{"formula": "magnesium cadmium zinc telluride (Mg2CdZnTe4)", "sg": "Cm, #8", "case": "[010] axis strained uniaxially by -1.5%", "xc": "GGA-PBEsol", "remark": "without LO-TO splitting", "top optical phonon [cm-1]": 267}
{"formula": "Mg2Zn3O5", "sg": "I-4m2", "case": "at 1.5 GPa", "xc": "HSE", "calculated smallest direct gap [eV]": 3.154, "observed": "Zn0.6Mg0.4O (alloy, wurtzite, P63mc): optical gap 4.35 eV (film, 298 K, direct-gap plot, excitonic edge, barrier layer, optical transmittance)"}
{"formula": "Zn5S2Se2Te", "sg": "R3m, #160", "xc": "r2SCAN+D3(BJ)", "volume [Å³/atom]": 22.2}
{"formula": "radium strontium bromide (RaSrBr4)", "sg": "R-3m, #166", "case": "ε_biax = +2% in the (0001) plane", "xc": "r²SCAN", "lattice constant a [Å]": 5.543, "lattice constant c [Å]": 25.77, "density [g/cm³]": 4.601, "mean distance to the nearest neighbour [Å]": 3.238, "shortest distance from Br to its first shell of neighbours [Å]": 3.127, "longest distance from Br to its first shell of neighbours [Å]": 3.900}
{"formula": "SnGe7Si4", "sg": "P1, #1", "xc": "WC", "calculated smallest direct gap [eV]": 0.270}
{"formula": "titanium tantalum carbide (TiTa5C6)", "sg": "P-3m1, #164", "xc": "PBEsol+DMFT", "largest lasting moment of a d shell in the paramagnet [μB]": 0.048, "largest instantaneous moment of a d shell [μB]": 1.508, "mass enhancement of the quasiparticles": 1.015}
{"formula": "titanium gold nitride (Ti3AuN)", "sg": "P63/mmc, #194", "xc": "GGA-PBEsol", "remark": "without LO-TO splitting", "top optical phonon [cm-1]": 800}
{"formula": "In6TeS12", "sg": "R-3, #148", "xc": "GGA-PBEsol", "lowest optical phonon at the zone centre (negative if imaginary) [cm⁻¹]": 46.72}